When TiW4Ru5 in P4/mmm (+1.6% biaxial strain in the (001) plane) is calculated with DFT-r2SCAN, the cell parameter a is 2.915 Å, the lattice parameter c is 17.60 Å, the ρ is 14.30 g/cc, the mean NN distance is 2.695 Å, the d$_{min}$(W–first shell) is 2.731 Å and the distance from tungsten to the furthest atom in its first coordination sphere is 2.915 Å.

We ran MACE-MPA-0 (machine-learned potential) on orthorhombic Pt$_3$Zn$_3$AlPb in Amm2, No. 38 (remark: doubtful: it relaxed to a cell whose proportions differ from the given one's by over 8%) and found that its cell volume per atom is 16.6 A^3/atom.

When cubic Ti$_7$Nb in Im$\bar{3}$m, No. 229 is calculated with DFT-PBE, the ρ is 5.154 g/cc, the mean NN distance is 2.819 Å, the cell parameter a is 6.509 Å and the average nearest-neighbor distance at the 8-coordinate Ti site is 2.819 Å.

When hexagonal InGaTe$_3$ in P6$_3$/mmc, No. 194 is calculated with PET-MAD-S 1.6+D3(BJ) (machine-learned potential), the cell volume per atom is 31.8 A^3/atom.

We ran rev-vdW-DF2 on tetragonal SRO in I4/mcm, No. 140 and found that its density of electronic states g(E) within roughly 0.2 eV on either side of the Fermi level is 0.513 states/eV per atom, its electron spin polarization in an energy window around E$_F$ is -25.40 % and its maximum spin magnetic moment on a single atom is 1.227 μB. In experiments on SrRuO3 (perovskite, Pnma), the ordered moment is 1.4 μB (for Ru, neutron diffraction).

We ran DFT-r2SCAN on monoclinic YAlTaNbO$_8$ in P2, No. 3 (on the lattice of YScTaNbO8) (remark: doubtful) and found that its conduction-band effective mass is 3.71 m_0.

We ran PBE+D3(BJ) on Zn2AsBr in No. 3 (-0.8% biaxial strain in the (001) plane) and found that its conduction-band effective mass is 0.41 m_0.

We ran PBE+U on tetragonal Tl$_3$CoF$_6$ in I4/mmm, No. 139 and found that its formation energy from the elements is -2.12 eV atom⁻¹.

We ran DFT-PBEsol on monoclinic Ta$_4$Co$_7$Cu in C2/m, No. 12 (-0.5% biaxial strain in the (100) plane) and found that its cell parameter a is 8.146 Å, its b-axis lattice constant is 4.717 Å, its lattice parameter c is 8.161 Å, its ρ is 13.49 g/cc, its mean NN distance is 2.475 Å and its d$_{min}$(Cu–first shell) is 2.353 Å.

When orthorhombic NaO$_4$Cl is calculated with DFT-PBEsol, the computed direct gap E$_g$,dir is 5.944 eV.

We ran DFT-PBE on tetragonal FePtNi$_6$ in P4/mmm, No. 123 (+3% uniaxial strain along [110]) and found that its avg. transverse strain ε$_T$ is -0.884 %.

We ran DFT-PBEsol on tetragonal PtNi$_2$ in I4/mmm, No. 139 and found that its magnetic moment is 0.53 Bohr magnetons per atom.